DFT results

1. (001) AuCsSe2S surface in C2/c, no. 15, 7.0 Å thick: PBEsol computed E_gap 1.6 eV
2. PtZrSSe3 in Pm, no. 6, 2D form, thickness of 2 layers: r2SCAN+D3(BJ) cleavage energy 0.4 J/m^2
3. intermetallic Ti3Nb2Al2 in R-3m, no. 166: PBEsol ΔE_f -0.2 eV/atom
4. (110) Y3Te2Se surface in I4/mmm, no. 139, 11.8 Å thick: PBEsol average DOS within approximately ±0.2 eV of the Fermi level 0.577 states/eV per atom
5. Cd5Zn3SeTe7 in Pmm2, no. 25: TASK E_onset (α = 10 μm⁻¹) 3.201 eV, reflectance (589 nm) 21.35 %, 589 nm refractive index 2.717
6. Ti2HfSiO8 in Imm2, no. 44, neutral vacant titanium site (Va_Ti) (site 2 of 2), 48-atom supercell: PBEsol+SOC (remark: doubtful: the moment doesn't fit the electron count, so bands are partly filled on this k-mesh) total magnetization of the cell 3.845 μB, largest atomic spin magnetic moment 0.507 μB, largest single-atom μ_orb (magnitude) 0.002 μB
7. potassium gold cobalt oxide K2AuCoO4 in Amm2, no. 38, (010)-oriented surface, 11.1 Å thick: r²SCAN net magnetic moment μ 0.2 μB/atom
8. Cs2PdSb2 in Cmcm, (010) surface, 7.5 Å film: r²SCAN ionization potential (IP) 2.4 eV
9. intermetallic Fe2Pt5Ni3 in P4/mmm, no. 123: r2SCAN+rVV10 average DOS within approximately ±0.4 eV of the Fermi level 0.902 states/eV per atom, electron spin polarization in an energy window around E_F -61.16 %, largest atomic spin magnetic moment 3.297 μB
10. zinc bismuth indium sulfide ZnBiInS4 in Imma, no. 74: r²SCAN unit-cell parameter a 7.667 Å, lattice parameter b 7.771 Å, unit-cell parameter c 10.94 Å
11. In2Ag4BiSb in Amm2: HSE06 average DOS within approximately ±0.4 eV of the Fermi level 0.296 states/eV per atom
12. Ga2In2P3As in P1, no. 1, tin at the gallium position (Sn_Ga) (site 3 of 4), 1/8 substitution: r²SCAN unit-cell parameter a 4.065 Å, lattice parameter b 7.096 Å, unit-cell parameter c 13.96 Å, mean distance between the dopant and its 4 nearest neighbours 2.592 Å, volumetric strain based on volume per atom 1.949 %
13. intermetallic La2Rh3PdSn2 in P3m1, no. 156, indium at the tin position (In_Sn) (next to 3 Pd and 3 Rh), 1/8 substitution: r²SCAN average DOS within approximately ±0.4 eV of the Fermi level 0.560 states/eV per atom
14. (100) intermetallic YPd2Ga surface in Pnma, no. 62, 10.9 Å thick: r²SCAN average DOS within approximately ±0.2 eV of the Fermi level 0.578 states/eV per atom
15. barium gallium germanide BaGa2Ge2 in P-3m1, no. 164, (11-20)-oriented surface, 10.8 Å thick: MACE-MPA-0 (machine-learned potential) surface energy 0.5 J/m^2
16. Ag3ScAs2O8 in C2/m, no. 12, nitrogen at the oxygen position (N_O) (site 1 of 3), 1/16 substitution: r²SCAN substitution energy 4.5 eV
17. ScHf4In5 in P4/mmm, neutral In-on-Sc antisite, 40-atom cell, from the pure elements: MACE-MPA-0 (machine-learned potential) ΔE_f 0.9 eV
18. calcium silver gallium nitride Ca2AgGaN in P21/m, no. 11, (010)-oriented surface, 5.4 Å thick: r²SCAN average DOS within approximately ±0.2 eV of the Fermi level 0.362 states/eV per atom
19. zirconium tungsten molybdenum sulfide ZrWMo2S8 in P-6m2, no. 187, neutral vacant molybdenum site (Va_Mo), 36-atom supercell: optB86b-vdW average DOS within approximately ±0.4 eV of the Fermi level 0.188 states/eV per atom
20. (101) intermetallic RuAl2 surface in I4/mmm, no. 139, 11.7 Å thick: r²SCAN (remark: doubtful) WF 4.4 eV
21. rubidium palladium selenide Rb2PdSe2 in Immm, no. 71, neutral interstitial selenium (Se_i), 35 atoms per supercell, pure elements as reference: HSE06 (remark: doubtful: it includes the strain energy of another functional's geometry) ΔE_f 0.7 eV
22. sodium bismuth tantalum oxide NaBi2TaO6 in R3, no. 146, neutral vacant tantalum site (Va_Ta), 40-atom supercell: HSE06 computed widest gap in the density of states around E_F 2.126 eV, computed highest occupied to lowest unoccupied eigenvalue gap 0.000 eV, total magnetization of the cell 1 μB, largest atomic spin magnetic moment 0.067 μB
23. Pb7S3Se4 in Cm, no. 8, phosphorus at the sulfur position (P_S) (site 2 of 3), 1/9 substitution: r²SCAN unit-cell parameter a 7.418 Å, lattice parameter b 4.284 Å, unit-cell parameter c 24.86 Å, mean distance between the dopant and its 6 nearest neighbours 2.915 Å, volumetric strain based on volume per atom -0.558 %
24. MnFeAl4 in P4/mmm, Cu substituting for Mn, 1 in 4: PBEsol average DOS within approximately ±0.4 eV of the Fermi level 0.491 states/eV per atom, electron spin polarization in an energy window around E_F -30.64 %, total magnetization of the cell 2.444 μB, largest atomic spin magnetic moment 0.971 μB